First-principles data

Cs₄Sn₂BrCl₃I₄ (C2/m, #12)
functional: DFT-HSE06
average distance from Cl to its 2 nearest neighbors: 2.815 Å
average distance from Br to its 2 nearest neighbors: 2.939 Å

KCdFCl₂ (P2₁/m, #11)
functional: DFT-HSE06
average distance from Cl to its 2 nearest neighbors: 2.671 Å

CsAg2BrCl2 (Cmcm)
functional: DFT-r2SCAN
average distance from Cl to its 2 nearest neighbors: 2.539 Å